{"compound": "Sn3ReSe8", "space_group": "Cm", "method": "rev-vdW-DF2", "formation energy from the elements [eV atom⁻¹]": -0.14}
{"compound": "YScAgZn", "space_group": "F-43m", "method": "PET-OMAD-S (machine-learned potential)", "remark": "without LO-TO splitting", "ω_max(Γ) [cm-1]": 183}
{"compound": "Sc3NiCu2", "space_group": "Cmmm", "system": "neutral Sc antisite on the Cu site (ScCu), 24-atom cell, μi = μi(pure element)", "method": "MACE-MPA-0 (machine-learned potential)", "defect formation enthalpy ΔHf [eV]": 1.49}
{"compound": "Pt3Cu4", "space_group": "R3", "system": "Cu-site Ni (NiCu) (site 1 of 2), 1 of 16 replaced", "method": "r2SCAN", "N(E) within ~0.4 eV of EF [states/eV per atom]": 0.707}
{"compound": "HfW2RuO8", "space_group": "Cmm2", "system": "(010) surface, 10.3 Å film", "method": "PBEsol+DMFT", "calculated energy band gap [eV]": 0.00}
{"compound": "MoPt", "space_group": "P4/mmm", "system": "(101) surface, 6.8 Å film", "method": "r2SCAN", "N(E) within ~0.2 eV of EF [states/eV per atom]": 1.075}
{"compound": "Pd3Cu (0001)", "space_group": "P63/mmc", "system": "4.4 Å thick film", "method": "PBEsol", "WF [eV]": 5.26}
{"compound": "Pt2Al3", "space_group": "P-3m1", "system": "neutral Pt antisite on the Al site (PtAl) (11-fold site), 45-atom supercell, Pt-rich conditions", "method": "r2SCAN", "defect formation enthalpy ΔHf [eV]": 0.01}